{"formula": "CaCu2Al", "sg": "P63/mmc", "case": "compare: mixture", "xc": "RPBE against the same mixture relaxed again", "ΔE_RPBE vs. competing-phase mixture [meV/atom]": -9}
{"formula": "K2FeO4", "sg": "Pnma", "case": "compare: mixture", "xc": "RPBE against the same mixture relaxed again", "ΔE_RPBE vs. competing-phase mixture [meV/atom]": -237}
{"formula": "Co2GaAs", "sg": "Pmm2", "case": "compare: mixture", "xc": "RPBE against the same mixture relaxed again", "ΔE_RPBE vs. competing-phase mixture [meV/atom]": -10}
{"formula": "In6SnO7(OH)7", "sg": "P1", "case": "compare: mixture", "xc": "RPBE against the same mixture relaxed again", "ΔE_RPBE vs. competing-phase mixture [meV/atom]": 19}